Computed values

Q: What does MACE-MPA-0 (machine-learned potential) give for HgMg2ZnS2Se2 [Amm2]?
A: The energy of mixing from HgZn3S2Se2 and HgMg3S2Se2 in the Amm2 structure is 13.61 meV/atom.